Calculated properties

α-cristobalite SiO2(101) with 4.9 single silanols per nm², band of the bend of OH bonded to Si (mixed with the Si-O stretch of OH bonded to Si; motion of the slab's own bonds; one mode per cell) at the reacting site before the step O-H* + Ru(EtCp)(dmpd) → O-Ru(EtCp)* + Hdmpd (dmpd = 2,4-dimethylpentadienyl), 1.6 nm² cell by rev-vdW-DF2 (remark: such values missed their lab check in r2SCAN+rVV10) -> ν̃_harm 976 cm⁻¹